Simulation summary

HSEsol predicts that monoclinic GeSi₂Se₆ in C2/c (remark: without LO-TO splitting) has a highest Γ-point phonon frequency of 477 cm⁻¹. r2SCAN gives trigonal Re₃Ru₂OsB₉ (rhenium ruthenium osmium boride) in P3m1 a ρ of 12.21 g cm⁻³, an energy above the convex hull of competing phases of 6 meV/atom, a cohesive energy (E_coh) of 7.00 eV per atom and a Fermi-level density of states of 0.23 per eV per atom. r2SCAN predicts that tetragonal YFeCoSi₂ (yttrium iron cobalt silicide) in I4̄m2 has a G of 104 GPa and a tensile modulus of 243 GPa. r2SCAN predicts that the (102) surface of TaNb6Al in Pmm2 has a specific surface energy of 2.45 J/m^2. r2SCAN predicts that hexagonal MgCo₆GaGe₅ (magnesium cobalt gallium germanide) in P6̄m2 has an incompressibility of 141 GPa. r²SCAN+rVV10 predicts that LiMgBr3 in R-3 has an atomic volume of 24.0 Å³/atom. r²SCANh predicts that orthorhombic BiScS₃ (bismuth scandium sulfide) in Pnma has a total magnetic moment per atom of 0.00 μ_B/atom. r²SCAN+U gives a (001)-oriented surface of monoclinic Pt₂TiO₆ (platinum titanium oxide) in C2/m a specific surface energy of 1.04 J/m^2. r2SCAN gives orthorhombic Y₂Co₂Al intermetallic in Immm a total magnetic moment per atom of 0.46 μ_B/atom. r²SCAN+rVV10 predicts that tetragonal Tl₃PbZrTe₄I in P4₁ has a formation enthalpy of -0.64 eV per atom. r2SCAN gives monoclinic Ag₃CrO₄ (silver chromium oxide) in C2 (remark: the magnetic order is undecided) a largest local moment of 0.76 Bohr magnetons and a saturation magnetisation μ_0M_s of 0.10 T. r2SCAN predicts that trigonal ScZr₄B₄C₃ in P3̄m1 has a room-temperature resistivity of 21.0 μΩ-cm. r²SCAN+U gives monoclinic Mg₂VO₃ (magnesium vanadium oxide) in C2/m a largest local moment of 2.19 Bohr magnetons, a saturation magnetisation μ_0M_s of 0.00 T and an energy change from FM to the most stable non-FM ordering of -202 meV per magnetic atom. r2SCAN predicts that the (116) surface of BeGeAs2 in I-42d has a specific surface energy of 1.00 J/m^2. r2SCAN gives the (01-12) surface of InN in R3m a specific surface energy of 1.84 J/m^2. r²SCAN+D4 gives trigonal HfBi₆Te₂ (hafnium bismuth telluride) in P3̄m1 a formation enthalpy of -0.28 eV per atom.